DFT results

wurtzite AlN with Zn on 16.7% of the cation sites and Hf on 16.7% of the cation sites ((0001) film at -1% biaxial strain, one quasi-random Al32Zn8Hf8N48 cell) was studied in r2SCAN+rVV10 (remark: this method missed its lab check), where its high-frequency dielectric constant perpendicular to the c axis equals 5.05 and its ε$_∞$,∥ equals 5.28.

wurtzite AlN co-doped with Mg (16.7% of cation sites) and Ta (8.33% of cation sites) ((0001) film at -1% biaxial strain, one quasi-random Al36Mg8Ta4N48 cell) was studied in LDA (remark: the same calculation in r2SCAN+rVV10 missed its lab check), where its high-frequency dielectric constant perpendicular to the c axis equals 4.89 and its ε$_∞$,∥ equals 5.20.